[LAK on r²SCAN geometries] a-InGaZnO4 (low density, 4.75 g/cc), Zn atom (neighbours O at 1.85, 1.95 and 2.01 Å; nearest metal In at 2.99 Å; 2.25 Å from the defect) at an O vacancy holding one H (charge 0; as H on metal; the missing O was bonded to 1 In, 1 Ga and 1 Zn; nearest metals In at 1.7 Å, Zn at 2.2 Å, Zn at 3.2 Å, In at 3.4 Å and Ga at 3.4 Å) (remark: a learned potential made the glass; this form is never the stable one in HSE06): s-projected atomic spin population (PAW sphere) = 0.001 electrons, p spin population ρ_p inside the atom's PAW sphere = 0.003 electrons, local d spin magnetization in the PAW sphere = 0.006 electrons